First-principles data

Q: What does optB88-vdW on rev-vdW-DF2 geometries give for an ordered monolayer of the carboxylic acid C7H5F9O2 (R-COOH → RCOO* + ½ H2, R = 1H,1H,2H,2H-perfluorohexyl) on bare Al(111) surface (3.63 molecules per nm², 1 per cell) (remark: not checked against measurements; a thicker slab binds a little more weakly)?
A: The per-molecule reaction energy ΔE_r (from the uncoated surface and gaseous reactant, ΔE_r < 0 favorable) is -2.65 eV.